Formula	System	Theory	Remark	Result
interstitial H near the interface of nitrided SiO2 on the polar faces of 4H-SiC	0.2 Å into the amorphous SiO2 from interface 2, the C face, (000-1), of 4H-SiC against nitrided SiO2, bonded to 1 N at charge +1, bonded to 1 C at charge -1	hybrid DFT (HSE06)	one site in one model; its rebonding leaves an atom further out short of a bond	total spin magnetic moment (q = 0) 1 μ_B; length of the shortest bond formed by the H atom, with C, charge state 0 1.095 angstrom; IAO charge of the H atom, charge state 0 0.21 e; largest Hirshfeld-projected spin on any one atom, an C atom, charge state 0 0.55 μ_B
baddeleyite-type HfO₂	Nb-for-Hf substitution neighboring an O interstitial, most stable geometry for each charge state	DFT (r2SCAN)	not checked against measurements	Ω_rel for q = -2 with EF at the valence-band maximum 3.1 Å³; defect relaxation volume in charge state -2 at EF = E_CBM 1.4 Å³